[HSE06 on r2SCAN geometries] hydroxylated monoclinic HfO2(-111), with 2.3 terminal OH and 2.3 bridging OH per nm², then modified (OH replaced by F: 3.1 per nm²), recoil ejection of HfF from the surface, kick along the outward normal to the group HfF as a whole, which has 5 Hf-O and 1 Hf-F bonds to the surface and whose Hf lies 1.85 Å below the highest atom, 1.31 nm² cell at 0 K (remark: not checked against measurements): frozen-fragment dissociation energy for loss of neutral HfF = 20.63 eV